At the r2SCAN level, ilmenite-type sodium niobium oxide (R-3) shows a weighted surface energy of the Wulff shape of 0.64 J/m2, a relative area of the most exposed facet family in the Wulff construction of 35 %, a flatness of the equilibrium crystal habit of 1.73, a degree of elongation of the equilibrium particle shape of 1, a Wulff crystal sphericity of 0.88 and a nanoparticle formation energy (size 5 nm) of -2.671 eV/atom. At the r2SCAN level, AlZrNbO6 (aluminum zirconium niobium oxide) (P321) shows a weighted surface energy of the Wulff shape of 1.40 J/m2, a relative area of the most exposed facet family in the Wulff construction of 22 %, a flatness of the equilibrium crystal habit of 1, a degree of elongation of the equilibrium particle shape of 1.03, a Wulff crystal sphericity of 0.96 and a nanoparticle formation energy (size 5 nm) of -3.147 eV/atom. According to r2SCAN, La2HfN2S2 (I41/acd) (face: (0 0 1)) has a weighted surface energy of the Wulff shape of 0.60 J/m2, a relative area of the most exposed facet family in the Wulff construction of 60 %, a flatness of the equilibrium crystal habit of 2.76, a degree of elongation of the equilibrium particle shape of 1, a Wulff crystal sphericity of 0.74 and a nanoparticle formation energy (size 5 nm) of -2.087 eV/atom. At the r2SCAN level, Nb5Ge3 (I4/mcm) shows a weighted surface energy of the Wulff shape of 2.09 J/m2, a relative area of the most exposed facet family in the Wulff construction of 32 %, a flatness of the equilibrium crystal habit of 1.17, a degree of elongation of the equilibrium particle shape of 1, a Wulff crystal sphericity of 0.97 and a nanoparticle formation energy (size 5 nm) of -0.273 eV/atom. At the r2SCAN level, CsBa2Nb3O10 (P4/mmm) shows a weighted surface energy of the Wulff shape of 0.49 J/m2, a relative area of the most exposed facet family in the Wulff construction of 62 %, a flatness of the equilibrium crystal habit of 3.18, a degree of elongation of the equilibrium particle shape of 1, a Wulff crystal sphericity of 0.72 and a nanoparticle formation energy (size 5 nm) of -2.974 eV/atom. According to r²SCAN+rVV10, KNaSr3Ir8Si8 (I4mm) has a weighted surface energy of the Wulff shape of 0.57 J/m2, a relative area of the most exposed facet family in the Wulff construction of 77 %, a flatness of the equilibrium crystal habit of 6.54, a degree of elongation of the equilibrium particle shape of 1, a Wulff crystal sphericity of 0.55 and a nanoparticle formation energy (size 5 nm) of -0.662 eV/atom. At the r2SCAN level, Zr2AlN MAX phase shows a weighted surface energy of the Wulff shape of 1.81 J/m2, a relative area of the most exposed facet family in the Wulff construction of 38 %, a flatness of the equilibrium crystal habit of 1, a degree of elongation of the equilibrium particle shape of 1.34, a Wulff crystal sphericity of 0.94 and a nanoparticle formation energy (size 5 nm) of -0.966 eV/atom. According to r²SCAN+rVV10, W2O4(P2O7) (Pnma) has a weighted surface energy of the Wulff shape of 0.50 J/m2 and a flatness of the equilibrium crystal habit of 1.05. At the r2SCAN level, α-aluminum trifluoride (R-3c) (face: (0 0 1)) shows a weighted surface energy of the Wulff shape of 1.11 J/m2, a relative area of the most exposed facet family in the Wulff construction of 29 %, a flatness of the equilibrium crystal habit of 1, a degree of elongation of the equilibrium particle shape of 1.02, a Wulff crystal sphericity of 0.96 and a nanoparticle formation energy (size 5 nm) of -3.777 eV/atom. According to r2SCAN, zeta-vanadia has a weighted surface energy of the Wulff shape of 0.30 J/m2, a relative area of the most exposed facet family in the Wulff construction of 53 %, a flatness of the equilibrium crystal habit of 2.76, a degree of elongation of the equilibrium particle shape of 1.03 and a nanoparticle formation energy (size 5 nm) of -2.405 eV/atom. According to r²SCAN+rVV10, NaIn7Sb7 (sodium indium antimonide) (P-3m1) has a weighted surface energy of the Wulff shape of 0.36 J/m2, a relative area of the most exposed facet family in the Wulff construction of 46 %, a flatness of the equilibrium crystal habit of 1.49, a degree of elongation of the equilibrium particle shape of 1, a Wulff crystal sphericity of 0.84 and a nanoparticle formation energy (size 5 nm) of -0.095 eV/atom. According to r2SCAN, MgBeF4 (magnesium beryllium fluoride) (Cmcm) has a weighted surface energy of the Wulff shape of 0.58 J/m2, a relative area of the most exposed facet family in the Wulff construction of 50 %, a flatness of the equilibrium crystal habit of 1.17, a degree of elongation of the equilibrium particle shape of 1.07, a Wulff crystal sphericity of 0.93 and a nanoparticle formation energy (size 5 nm) of -3.585 eV/atom.